Computed values

We ran r2SCAN+rVV10 on the band of the Mo-O stretch of O bonded to Mo and Si (mixed with the Si-O stretch of O bonded to Mo and Si; one mode per cell) at the reacting site before the step O-MoCl4* + AlMe3 → O-MoMeCl3* + AlMe2Cl (earlier: MoCl5 binds at O-H and loses Cl as HCl) on α-cristobalite SiO2(101) surface with 4.9 single silanol groups per nm² (1.6 nm² cell) and found that its mean length of the stretching bonds is 1.791 Å, its Cartesian force constant between the bond's two atoms (along the bond) is 28.7 eV/Å² and its share of the named motion in the band is 54 %.